{"formula": "diamond-cubic Ge", "sg": "Fd-3m", "case": "Li on Ge's site, charge -3, Li relaxed off the site, like an interstitial beside a vacancy, no free-carrier scattering, 1e20 defects/cm³", "xc": "r²SCAN + T-matrix and Boltzmann transport", "remark": "this method missed its lab check on dopants that give free carriers; rough, as its electronic state depends on the k-points; rough, as an atom is too loosely held to be harmonic; sensitive to a small gap between the defect's levels", "k_L (T = 300 K, boundary scattering length 20 nm) [W/(m·K)]": 5.08, "k_L (T = 300 K, boundary scattering length 100 nm) [W/(m·K)]": 7.88, "k_L (T = 300 K, boundary scattering length 1000 nm) [W/(m·K)]": 11.5}
{"formula": "(2×1)-reconstructed Si0.5Ge0.5(100) surface with each dimer atom capped by a single H", "case": "band of the symmetric Hf-N stretch of N bonded to two C and Hf (mixed with the rock of CH3 bonded to N; one mode per cell) at the reacting site after the step Si-H* + Hf(NMe2)4 → Si-Hf(NMe2)3* + HNMe2, 1.2 nm² surface cell", "xc": "r²SCAN+rVV10", "remark": "not checked against measurements; this method's intensities are noisy on Si and Ge, and weak ones by twofold or more; one random arrangement of the alloy; the product may have lower forms", "I_IR per cell (E ⊥ surface) [km/mol]": 2.9}
{"formula": "the reaction cyclo[C(CH)CHCHCHCH]* + O* → cyclo[C(C)CHCHCHCH]* + OH* on Ir(211)", "xc": "harmonic transition-state theory on rev-vdW-DF2", "remark": "this method missed its lab check on barriers", "200 °C forward rate constant per site at unit coverages, log10(k/s⁻¹)": 0.0, "300 °C forward rate constant per site at unit coverages, log10(k/s⁻¹)": 2.3, "400 °C forward rate constant per site at unit coverages, log10(k/s⁻¹)": 4.0, "log10(k_rev/s⁻¹) at 300 °C, per site at unit coverages": 0.0}
{"formula": "monoclinic InGaZnO4", "sg": "P2/m, #10", "case": "missing Ga atom, Ga and Zn ordered in rows, charge -2, spin 1/2, about Cs symmetry, nucleus: Zn with 4 O at 1.95 to 2.01 Å, 1.97 Å from the atom with the most spin, mean of 2 alike", "xc": "PBEsol on HSE06 geometries", "remark": "this charge is never the stable one; a lower, rearranged state exists; the state is in doubt; the sign means little, as η is near 1", "⁶⁷Zn quadrupolar coupling constant C_Q [MHz]": 9.99}
{"formula": "an isolated pair of neutral Ni and Mo atoms", "case": "lowest electronic state found, relative to the separate atoms", "xc": "scalar-relativistic Hartree-Fock", "remark": "not checked against measurements", "interatomic potential at 0.25 Å [eV]": 11877.8, "interatomic potential at 0.3 Å [eV]": 7610.8, "interatomic potential at 0.35 Å [eV]": 5106.4, "interatomic potential at 0.4 Å [eV]": 3553.4, "interatomic potential at 0.45 Å [eV]": 2528.0, "interatomic potential at 0.5 Å [eV]": 1850.5}
{"formula": "Cl substitution for Ni at the coincidence-lattice interface between NiAl(110) and O-terminated α-quartz SiO2(0001)", "case": "solute at the most open of the Ni sites, 1.74 nm² of interface per solute, matching 15:8 surface unit cells, rotated 30°, SiO2 at 2.9% and 0.8% strain", "xc": "DFT-r2SCAN", "remark": "not checked against measurements; an idealized interface, with no sites tried inside the SiO2; the partner has distorted; the solute relaxes over 1 Å off that site", "energy change on moving the solute from a substitutional site in bulk NiAl to the segregation site [eV]": -4.68}
{"formula": "dissociative electron attachment to gas-phase NbF5(OH2) yielding F⁻ and NbF4(OH2)", "xc": "ωB97M-V//ωB97X-D3(BJ)", "remark": "not checked against measurements", "thermochemical reaction threshold ΔE(0 K) [eV]": 1.97}
{"formula": "aqueous half-reaction [Cu(OH)4]⁻ + e⁻ ⇌ [Cu(OH)4]²⁻", "xc": "ωB97M-V/SMD//B3LYP-D4 with no outer waters and a literature proton hydration energy", "remark": "this method missed its lab check; the method's mean absolute error on like measurements is 0.49 V", "standard reduction potential vs. SHE [V]": 0.75}
{"formula": "gas-phase reaction InCl2(NHEt) → InCl2(NH2) + C2H4", "xc": "r²SCAN-D4//PBE0-D3(BJ)", "remark": "not checked against measurements", "ΔrH(298 K) [kJ mol⁻¹]": 70.4}
{"formula": "α-quartz SiO2", "sg": "P3221, #154", "case": "Si-site vanadium, charge -1, spin 1, about C2 symmetry, nucleus: O with 2 Si at 1.60 to 1.63 Å, 3.56 Å from the atom with the most spin, mean of 4 alike", "xc": "PBEsol on HSE06 geometries", "¹⁷O A_iso [MHz]": -0.61, "uniaxial hyperfine constant b of the oxygen-17 nucleus (A∥ = a + 2b) [MHz]": -0.23, "¹⁷O NQCC [MHz]": -5.15, "integrated spin magnetization in the atom's Voronoi volume [electrons]": 0.001}
{"formula": "beta-Si3N4", "sg": "P63/m", "case": "B on Si's site next to P on Si's site, charge -1, spin 1/2, about C1 symmetry, nucleus: Si with 4 N at 1.73 to 1.74 Å, 4.89 Å from the atom with the most spin", "xc": "r²SCAN on HSE06 geometries", "remark": "this charge is never the stable one; the isotropic part lacks core polarization", "isotropic hyperfine constant a(²⁹Si) [MHz]": -36.0, "²⁹Si dipolar hyperfine coupling T (A∥ = a_iso + 2T) [MHz]": -1.90}
{"formula": "Ru(acac)3 on Ru(0001) with 7.5 preadsorbed H atoms per nm²", "case": "1.59 nm² cell, acac: acetylacetonate", "xc": "RPBE//rev-vdW-DF2", "remark": "the same calculation in rev-vdW-DF2 missed its lab check on clean surfaces", "adsorbate binding energy (negative = attractive) [eV]": 1.55, "shift in adsorption energy vs. the clean surface (positive if weaker) [eV]": 0.49}